Formula & Symmetry & System & Functional & Remark & Result & measured \\
\hline
NbRuCo$_2$ & Pmm2, orthorhombic & -0.5% uniaxial strain along [100] & DFT-PBE & - & calculated VBM–CBM gap 0.00 eV & - \\
Ga$_4$P$_3$As & Pm, monoclinic & - & DFT (LDA) & - & calculated VBM–CBM gap 0.96 eV & GaP0.75As0.25 (alloy, F-43m): band gap = 2.12 eV (300 K, indirect, single-crystal epitaxial film, optical measurement) \\
TaVMo$_2$Se$_8$ & P-6m2, hexagonal & - & DFT-r2SCAN & - & near-Fermi-level density of states (DOS, window half-width ≈ 0.4 eV) 0.254 states/eV per atom; spin polarisation of the electronic states near the Fermi level -6.45 %; largest local magnetic moment (spin contribution) 1.057 μB & - \\
SrAgBi & P6$_3$/mmc, hexagonal & - & LAK & doubtful: it includes the strain energy of another functional's geometry & ΔH$_f$ -0.59 eV atom⁻¹ & - \\
Pt$_3$Fe & P4/mmm, tetragonal & +0.8% uniaxial strain along [100] & MEAM (force field) & - & E(ε) − E(0) 0.389 meV/atom; axial stress under uniaxial loading (tensile positive) 1.110 GPa & - \\
HfSi4C5 & R3m & - & PET-MAD-S 1.6 (machine-learned potential) & without LO-TO splitting & highest Γ-point phonon frequency 908 cm^-1 & - \\
MgCdZn$_2$S$_4$ & P3m1, trigonal & P3m1 order with 30% unlike pairs & DFT-r2SCAN & - & V/N 21.7 Å³/atom & - \\
ZnSiN$_2$ (zinc silicon nitride) & R3m, rhombohedral & - & PBE+D3(BJ) & - & directionally averaged hole effective mass (harmonic mean) 0.574 m₀; modulus of rigidity (Hill average) 91.85 GPa; E$_{Hill}$ 235.5 GPa; elastic stiffness coefficient c$_{11}$ 327.1 GPa; elastic stiffness coefficient c$_{12}$ 115.9 GPa & - \\
In$_3$GaSe$_3$S & - & two-dimensional structure, -1.5% biaxial strain in its plane & DFT-PBE & doubtful & conduction band minimum below the vacuum level 4.11 eV & - \\
Ti3Si3N8 & Pm & - & DFT-PBE & - & V/N 12.3 Å³/atom & - \\
Na2TaNbO6 & R3 & +1% biaxial strain in the (0001) plane & HSE06@PBE & - & calculated min. direct gap 4.606 eV & - \\
C (carbon) & Fd-3m, cubic & - & DFT-PBEsol & - & mean high-frequency relative permittivity 5.840; direction-averaged n(0) 2.417; extraordinary minus ordinary refractive index 0.000 & electronic permittivity = 5.5 (diamond, 300 K), refractive index = 2.417 (diamond, white light); C (graphite, P63/mmc): size of the birefringence = 0.5 (single crystal) \\
GeC (germanium carbide) & Cm, monoclinic & - & DFT-PBEsol & - & ΔH$_f$ 0.75 eV atom⁻¹ & - \\
LaBiGa2O6 & P4/mmm & at 3 GPa & DFT-PBE & - & V/N 11.8 Å³/atom & - \\
Cs$_6$OI$_4$ & R-3c, rhombohedral & - & DFT-PBE & - & ΔH$_f$ -1.50 eV atom⁻¹ & - \\
AlBP2 & C2/m & at 8 GPa & DFT (LDA) & - & near-Fermi-level density of states (DOS, window half-width ≈ 0.2 eV) 0.230 states/eV per atom & - \\